Bi4As3Se (Pm, No. 6)
functional: r2SCAN+rVV10
reflectance (450 nm): 79 %
reflectance (550 nm): 76 %
reflectance (633 nm): 75 %
reflectance (650 nm): 75 %